First-principles data

HSE06 + one-dimensional multiphonon theory predicts that the (N_i + Sb_Si) complex in diamond cubic elemental silicon (net spin moment: 1 μB for charge +1, 0 μB for charge 0) (remark: such values missed their lab check badly, and real capture can be far faster) has a hole trapping cross-section at 300 K, direct multiphonon mechanism, trap charge 0 before capture of 1.6e-15 cm², a hole trapping cross-section at 150 K, direct multiphonon mechanism, trap charge 0 before capture of 2.9e-15 cm², a hole trapping cross-section at 450 K, direct multiphonon mechanism, trap charge 0 before capture of 1.1e-15 cm², a Cp (300 K, direct multiphonon capture, defect charge q = 0 before capture) of 2.4e-08 cm³/s and an Ea of the hole-capture cross-section σp(T) around 300 K (initial charge state q = 0) of -0.02 eV.

HISS + one-dimensional multiphonon theory with HSE06 coupling gives Se on N's site in β-Si3N4 (space group P63/m) (on the N site with 3 Si neighbours at a mean 1.74 Å, net spin 0 μB at charge -1 and 1 μB at charge -2, in a metastable form at charge -1) (remark: it has rearranged away from the named sites; one charge is never the lowest (negative U); from an extrapolated curve; such values missed their lab check badly, and real capture can be far faster) an electron capture cross-section σn at 300 K via direct multiphonon emission, defect charge q = -1 before capture of 1e-17 cm².